## amorphous SiO2 with 4.1 OH per nm², reaction O-[C6H12BO2]* + MoCl5 → O-MoCl4* + [C6H12BO2]Cl at a full inhibitor layer of pinacolborane (bound by HBpin + H* → BC6H12O2* + H2; 2.8 per nm²), less one molecule per cell,, 1.45 nm² cell
HSE06-D3(BJ)//r2SCAN+rVV10 results
remark: not checked against measurements; one patch of a glass that a learned potential made; the slab has a lower form
transition-state energy (relative to the separated reactants): 1.14 eV
activation barrier (from the adsorbed state): 2.03 eV
reaction energy (from the separated reactants to the adsorbed products): 0.16 eV
reaction energy (from the separated reactants to the separated products): 0.77 eV